DFT results

Within r2SCAN, hexagonal Sc$_3$Mo$_4$N$_8$ [P6$_3$/mmc] is found to have a density of 6.55 g/cm³, an energy above competing phases of -39 meV/atom, a cohesive energy of 6.12 eV/atom and a states at Fermi level of 0.44 per eV per atom. AgNbO3 [C2/m] was studied in r2SCAN, where its density equals 5.80 g/cm³, its energy above competing phases equals -19 meV/atom and its cohesive energy equals 5.66 eV/atom. Experimentally, AgNbO3 (perovskite type) has a density of 6.782 g/cm³ (X-ray cell volume). Within r2SCAN, orthorhombic La$_2$Th$_2$CN$_3$ [Pmmm] is found to have a density of 8.95 g/cm³, an energy above competing phases of 59 meV/atom, a cohesive energy of 6.52 eV/atom and a states at Fermi level of 0.22 per eV per atom. Cu2V2O7 [P-1] was studied in r2SCAN+U, where its density equals 4.22 g/cm³ and its energy above competing phases equals 6 meV/atom. When Cu2V2O7 (β (ziesite), C2/c) is measured, the density is 3.869 g/cm³ (calculated from X-ray cell).